Calculated properties

Task: estimate the r2SCAN result for Hf2ZrIn2N2 [P63/mmc] (spin-unpolarized).
Answer: D_calc 10.12 g/cm3, cohesive energy of the solid 5.80 eV per atom and total DOS at the Fermi energy 0.633 per eV per atom

Q: What does r2SCAN+rVV10 give for K5SnO3 [C2/m]?
A: The D_calc is 2.47 g/cm3, the decomposition energy (negative if stable) is 16 meV per atom, the cohesive energy of the solid is 3.19 eV per atom and the total DOS at the Fermi energy is 0.12 per eV per atom.

Task: estimate the r2SCAN+rVV10 result for BaAc7Sb5Te2Se [P4/mmm].
Answer: D_calc 7.29 g/cm3, decomposition energy (negative if stable) 28 meV per atom, cohesive energy of the solid 4.87 eV per atom and total DOS at the Fermi energy 0.26 per eV per atom

Q: What does r2SCAN give for Ni2IrPt [R-3m]?
A: The D_calc is 16.07 g/cm3, the decomposition energy (negative if stable) is 77 meV per atom, the cohesive energy of the solid is 5.53 eV per atom and the total DOS at the Fermi energy is 0.90 per eV per atom.